Computed values

| formula | case | theory | remark | effective U of the defect [eV] |
|---|---|---|---|---|
| N on O's site in amorphous InGaZnO4 (cooled at 3 K/ps) | at an O site originally bonded to Ga at 1.89 Å, Ga at 1.89 Å, Ga at 1.92 Å | r2SCAN | a learned potential made the glass; not checked against measurements, and a related check on crystals missed; a single hole may be bound too weakly; one site in one model; includes a lasting rearrangement of the glass | -0.41 |